Simulation summary

- quartz (silica) [P3₂21, #154], iron substitutional on silicon, in its lowest form at each charge: HSE06 (remark: the supercell may bias an open shell's anisotropy; not checked against measurements) ε(0/-1) − E_VBM at ΔV/V = -1.5% (hydrostatic) 2.285 eV, ε(0/-1) − E_VBM at ΔV/V = +1.5% (hydrostatic) 2.234 eV, ε(0/-1) − E_VBM at -2% biaxial (001) strain 2.356 eV, ε(0/-1) − E_VBM at +2% biaxial (001) strain 2.143 eV, thermodynamic transition level (0/-1) relative to the valence band maximum, uniaxial stress along [100] giving -1% strain, energetically preferred orientation 2.274 eV, thermodynamic transition level (0/-1) relative to the valence band maximum, uniaxial stress along [100] giving +1% strain, energetically preferred orientation 2.219 eV